DFT results

With r2SCAN+rVV10, we obtain for TiNb₂S₆ (space group C2/m, monoclinic) a reflectivity for light of wavelength 450 nm of 22 %, a reflectivity for light of wavelength 550 nm of 38 %, a reflectivity for light of wavelength 633 nm of 42 % and a reflectivity for light of wavelength 650 nm of 42 %. With r2SCAN, we obtain for ordered Ba₀.₅Sr₀.₅ (space group P6̄m2, hexagonal) a reflectivity for light of wavelength 450 nm of 65 %, a reflectivity for light of wavelength 550 nm of 54 %, a reflectivity for light of wavelength 633 nm of 49 % and a reflectivity for light of wavelength 650 nm of 49 %. With r2SCAN, we obtain for SrMgAgAu2 (space group I-4m2) a reflectivity for light of wavelength 450 nm of 65 %, a reflectivity for light of wavelength 550 nm of 70 %, a reflectivity for light of wavelength 633 nm of 64 % and a reflectivity for light of wavelength 650 nm of 66 %. Calculations on Sr₂In₂Bi₂P (space group C2/m, monoclinic) with r2SCAN+rVV10 yield a reflectivity for light of wavelength 450 nm of 49 %, a reflectivity for light of wavelength 550 nm of 49 %, a reflectivity for light of wavelength 633 nm of 53 % and a reflectivity for light of wavelength 650 nm of 54 %. Calculations on BaMnCuAs2 (space group I-4m2) with r2SCAN yield a reflectivity for light of wavelength 450 nm of 34 %, a reflectivity for light of wavelength 550 nm of 34 %, a reflectivity for light of wavelength 633 nm of 31 % and a reflectivity for light of wavelength 650 nm of 30 %. With r2SCAN, we obtain for cobalt pentlandite (Co₉S₈) a reflectivity for light of wavelength 450 nm of 60 %, a reflectivity for light of wavelength 550 nm of 62 %, a reflectivity for light of wavelength 633 nm of 56 % and a reflectivity for light of wavelength 650 nm of 55 %. With r2SCAN, we obtain for Mg₃WPd₁₂ (space group P4/mmm, tetragonal) a reflectivity for light of wavelength 450 nm of 58 %, a reflectivity for light of wavelength 550 nm of 58 %, a reflectivity for light of wavelength 633 nm of 64 % and a reflectivity for light of wavelength 650 nm of 65 %. With r2SCAN, we obtain for RhPt₂ (space group Immm, orthorhombic) a reflectivity for light of wavelength 450 nm of 71 %, a reflectivity for light of wavelength 550 nm of 75 %, a reflectivity for light of wavelength 633 nm of 76 % and a reflectivity for light of wavelength 650 nm of 76 %. Calculations on Au₁₄InSn (space group P4/mmm, tetragonal) with r2SCAN yield a reflectivity for light of wavelength 450 nm of 54 %, a reflectivity for light of wavelength 550 nm of 66 %, a reflectivity for light of wavelength 633 nm of 75 % and a reflectivity for light of wavelength 650 nm of 77 %. Calculations on Ba₂Pd₆AuSi (space group C2/m, monoclinic) with r2SCAN yield a reflectivity for light of wavelength 450 nm of 51 %, a reflectivity for light of wavelength 550 nm of 51 %, a reflectivity for light of wavelength 633 nm of 51 % and a reflectivity for light of wavelength 650 nm of 52 %. Calculations on TiCu2Zn (space group Fm-3m) with r2SCAN yield a reflectivity for light of wavelength 450 nm of 36 %, a reflectivity for light of wavelength 550 nm of 44 %, a reflectivity for light of wavelength 633 nm of 44 % and a reflectivity for light of wavelength 650 nm of 45 %. With r2SCAN, we obtain for Zr₆RuN (space group P1̄, triclinic) a reflectivity for light of wavelength 450 nm of 53 %, a reflectivity for light of wavelength 550 nm of 54 %, a reflectivity for light of wavelength 633 nm of 55 % and a reflectivity for light of wavelength 650 nm of 55 %. With r2SCAN, we obtain for LaAuAl₃ (space group I4mm, tetragonal) a reflectivity for light of wavelength 450 nm of 54 %, a reflectivity for light of wavelength 550 nm of 57 %, a reflectivity for light of wavelength 633 nm of 60 % and a reflectivity for light of wavelength 650 nm of 60 %. Calculations on ZrNiAs (space group Pnma, orthorhombic) with r2SCAN yield a reflectivity for light of wavelength 450 nm of 47 %, a reflectivity for light of wavelength 550 nm of 48 %, a reflectivity for light of wavelength 633 nm of 49 % and a reflectivity for light of wavelength 650 nm of 50 %. Calculations on La₄Ir₂Ag₅ (space group P2/m, monoclinic) with r2SCAN yield a reflectivity for light of wavelength 450 nm of 47 %, a reflectivity for light of wavelength 550 nm of 52 %, a reflectivity for light of wavelength 633 nm of 56 % and a reflectivity for light of wavelength 650 nm of 56 %. Calculations on ZnAl₂ (space group I4/mmm, tetragonal) with r2SCAN yield a reflectivity for light of wavelength 450 nm of 87 %, a reflectivity for light of wavelength 550 nm of 85 %, a reflectivity for light of wavelength 633 nm of 76 % and a reflectivity for light of wavelength 650 nm of 74 %. With r2SCAN, we obtain for CaPt₂Ge₂ (space group C2/m, monoclinic) a reflectivity for light of wavelength 450 nm of 39 %, a reflectivity for light of wavelength 550 nm of 48 %, a reflectivity for light of wavelength 633 nm of 48 % and a reflectivity for light of wavelength 650 nm of 48 %. Calculations on LuMnSi (space group Pnma) with r2SCAN yield a reflectivity for light of wavelength 450 nm of 48 %, a reflectivity for light of wavelength 550 nm of 45 %, a reflectivity for light of wavelength 633 nm of 46 % and a reflectivity for light of wavelength 650 nm of 48 %. With r2SCAN, we obtain for ordered ScAs₀.₂P₀.₈ (space group I4/m, tetragonal) a reflectivity for light of wavelength 450 nm of 40 %, a reflectivity for light of wavelength 550 nm of 41 %, a reflectivity for light of wavelength 633 nm of 42 % and a reflectivity for light of wavelength 650 nm of 42 %. With r2SCAN, we obtain for Hf2PdAl8 (space group P4/mmm) a reflectivity for light of wavelength 450 nm of 54 %, a reflectivity for light of wavelength 550 nm of 51 %, a reflectivity for light of wavelength 633 nm of 51 % and a reflectivity for light of wavelength 650 nm of 52 %. Calculations on Sc₅Ru₄Zn (space group P4/mmm, tetragonal) with r2SCAN yield a reflectivity for light of wavelength 450 nm of 41 %, a reflectivity for light of wavelength 550 nm of 43 %, a reflectivity for light of wavelength 633 nm of 40 % and a reflectivity for light of wavelength 650 nm of 39 %. With r2SCAN, we obtain for MnCo3 (space group P4/mmm) a reflectivity for light of wavelength 450 nm of 54 %, a reflectivity for light of wavelength 550 nm of 59 %, a reflectivity for light of wavelength 633 nm of 56 % and a reflectivity for light of wavelength 650 nm of 57 %. Calculations on LaPdCuGe2 (space group P4/nmm) with r2SCAN yield a reflectivity for light of wavelength 450 nm of 41 %, a reflectivity for light of wavelength 550 nm of 45 %, a reflectivity for light of wavelength 633 nm of 49 % and a reflectivity for light of wavelength 650 nm of 49 %. With r2SCAN, we obtain for Tb₁₂Re₅C₁₅ (space group P6̄2m, hexagonal) a reflectivity for light of wavelength 450 nm of 42 %, a reflectivity for light of wavelength 550 nm of 42 %, a reflectivity for light of wavelength 633 nm of 42 % and a reflectivity for light of wavelength 650 nm of 41 %. Calculations on Sr₆PdAu₅ (space group Cmmm, orthorhombic) with r2SCAN yield a reflectivity for light of wavelength 450 nm of 40 %, a reflectivity for light of wavelength 550 nm of 45 %, a reflectivity for light of wavelength 633 nm of 46 % and a reflectivity for light of wavelength 650 nm of 45 %. Calculations on SrCaMg4 (space group F-43m) with r2SCAN yield a reflectivity for light of wavelength 450 nm of 50 %, a reflectivity for light of wavelength 550 nm of 79 %, a reflectivity for light of wavelength 633 nm of 84 % and a reflectivity for light of wavelength 650 nm of 84 %. Calculations on Sc₅Au₄Sn (space group P4/mmm, tetragonal) with r2SCAN yield a reflectivity for light of wavelength 450 nm of 39 %, a reflectivity for light of wavelength 550 nm of 42 %, a reflectivity for light of wavelength 633 nm of 50 % and a reflectivity for light of wavelength 650 nm of 51 %. Calculations on Pa₂InSb₃ (space group P4̄m2, tetragonal) with r2SCAN+rVV10 yield a reflectivity for light of wavelength 450 nm of 50 %, a reflectivity for light of wavelength 550 nm of 49 %, a reflectivity for light of wavelength 633 nm of 56 % and a reflectivity for light of wavelength 650 nm of 55 %. Calculations on Mg₄NbPt₅ (space group P4/mmm, tetragonal) with r2SCAN yield a reflectivity for light of wavelength 450 nm of 57 %, a reflectivity for light of wavelength 550 nm of 63 %, a reflectivity for light of wavelength 633 nm of 66 % and a reflectivity for light of wavelength 650 nm of 66 %. With r2SCAN, we obtain for Mg5Pt4In (space group P4/mmm) a reflectivity for light of wavelength 450 nm of 64 %, a reflectivity for light of wavelength 550 nm of 71 %, a reflectivity for light of wavelength 633 nm of 73 % and a reflectivity for light of wavelength 650 nm of 74 %. Calculations on CaIrPdGe₂ (space group I4̄m2, tetragonal) with r2SCAN yield a reflectivity for light of wavelength 450 nm of 37 %, a reflectivity for light of wavelength 550 nm of 48 %, a reflectivity for light of wavelength 633 nm of 55 % and a reflectivity for light of wavelength 650 nm of 56 %. Calculations on Au₅GaSn (space group P4/mmm, tetragonal) with r2SCAN yield a reflectivity for light of wavelength 450 nm of 65 %, a reflectivity for light of wavelength 550 nm of 78 %, a reflectivity for light of wavelength 633 nm of 82 % and a reflectivity for light of wavelength 650 nm of 83 %.